First-principles data

| compound | symmetry | method | remark | result |
|---|---|---|---|---|
| Ag2CdSiSe4 | I-42m | r²SCAN+SOC | The undoped crystal's own electrons and holes change the coefficient by 10 μV/K or more up to 10¹⁹ per cm³ at 900 K, and the second set's often at heavier doping and lower temperature too. Those values hang on the gap, and on giving electrons and holes the same relaxation time. r2SCAN usually makes a gap too narrow. HSE06 gives these bands a gap of 1.40 eV | thermoelectric power of the undoped crystal parallel to the a axis at 600 K -441 μV K⁻¹; thermoelectric power of the undoped crystal parallel to the a axis at 900 K -305 μV K⁻¹; thermopower S (undoped, c direction, 600 K) -637 μV K⁻¹; thermopower S (undoped, c direction, 900 K) -413 μV K⁻¹ |
| ScIrGe | Pnma | r²SCAN+SOC | The undoped crystal's own electrons and holes change the coefficient by 10 μV/K or more up to 10²¹ per cm³ at 300 K, up to 10²¹ at 600 K and up to 10²¹ at 900 K, and the second set's often at heavier doping and lower temperature too. Those values, of which some even have their sign reversed, hang on the overlap, and on giving electrons and holes the same relaxation time. HSE06 gives these bands no gap | intrinsic S at 300 K -3 μV K⁻¹; intrinsic S at 600 K -4 μV K⁻¹; intrinsic S at 900 K -5 μV K⁻¹ |
| SrCaZnBi2 | Cmc2_1 | HSE06+SOC | - | thermopower S (undoped, c direction, 300 K) 39 μV K⁻¹; thermopower S (undoped, c direction, 600 K) 48 μV K⁻¹; thermopower S (undoped, c direction, 900 K) 49 μV K⁻¹ |
| YBiO4 | C2/c | r²SCAN+SOC | The undoped crystal's own electrons and holes change the coefficient by 10 μV/K or more up to 10¹⁸ per cm³ at 900 K, and the second set's often at heavier doping and lower temperature too. Those values hang on the gap, and on giving electrons and holes the same relaxation time. r2SCAN usually makes a gap too narrow. HSE06 gives these bands a gap of 2.27 eV | undoped thermopower at 900 K with ∇T along the direction of best electrical conduction -629 μV K⁻¹; intrinsic S at T = 900 K along the principal axis with the second-largest σ -589 μV K⁻¹; Seebeck coeff. (intrinsic, 3rd most conductive direction, 900 K) -598 μV K⁻¹ |
| monoclinic arsenic(III) telluride | - | r²SCAN+SOC | The undoped crystal's own electrons and holes change the coefficient by 10 μV/K or more up to 10¹⁹ per cm³ at 600 K and up to 10²⁰ at 900 K, and the second set's often at heavier doping and lower temperature too. Those values, of which some even have their sign reversed, hang on the gap, and on giving electrons and holes the same relaxation time. r2SCAN usually makes a gap too narrow. HSE06 gives these bands a gap of 0.58 eV | Seebeck coeff. (intrinsic, 3rd most conductive direction, 300 K) -457 μV K⁻¹; Seebeck coeff. (intrinsic, 3rd most conductive direction, 600 K) -311 μV K⁻¹; Seebeck coeff. (intrinsic, 3rd most conductive direction, 900 K) -171 μV K⁻¹ |
| ScSnSe3 | Cmc2_1 | HSE06+SOC | - | thermopower S (undoped, c direction, 300 K) 2 μV K⁻¹; thermopower S (undoped, c direction, 600 K) 3 μV K⁻¹; thermopower S (undoped, c direction, 900 K) 3 μV K⁻¹ |
| BaPdO3 | P6_3mc | r²SCAN+SOC | - | thermoelectric power of the undoped crystal parallel to the a axis at 900 K -484 μV K⁻¹; thermopower S (undoped, c direction, 900 K) 444 μV K⁻¹ |
| ordered Hg0.5Cd0.5S | Pmn2_1 | HSE06+SOC | - | thermoelectric power of the undoped crystal parallel to the a axis at 900 K -496 μV K⁻¹; intrinsic Seebeck coefficient along the b axis at 900 K -550 μV K⁻¹; thermopower S (undoped, c direction, 900 K) -541 μV K⁻¹ |
| KAgSe | P4/nmm | HSE06+SOC | - | intrinsic S at 900 K -492 μV K⁻¹ |
| MgSnAsP | Cc | r²SCAN+SOC | - | intrinsic S at 900 K -426 μV K⁻¹ |
| BaCu2F8 | C2 | r²SCAN+SOC | The undoped crystal's own electrons and holes change the coefficient by 10 μV/K or more up to 10¹⁹ per cm³ at 900 K, and the second set's often at heavier doping and lower temperature too. Those values hang on the gap, and on giving electrons and holes the same relaxation time. r2SCAN usually makes a gap too narrow. HSE06 gives these bands a gap of 3.42 eV; The holes are so heavy that they may hop rather than move in bands, which the calculation assumes | undoped thermopower at 600 K with ∇T along the direction of best electrical conduction 407 μV K⁻¹; undoped thermopower at 900 K with ∇T along the direction of best electrical conduction 356 μV K⁻¹; intrinsic S at T = 600 K along the principal axis with the second-largest σ 374 μV K⁻¹; intrinsic S at T = 900 K along the principal axis with the second-largest σ 340 μV K⁻¹; Seebeck coeff. (intrinsic, 3rd most conductive direction, 600 K) -569 μV K⁻¹; Seebeck coeff. (intrinsic, 3rd most conductive direction, 900 K) -456 μV K⁻¹ |
| K5AuAs2 | P6_3/mmc | HSE06+SOC | - | intrinsic S at 600 K -735 μV K⁻¹; intrinsic S at 900 K -505 μV K⁻¹ |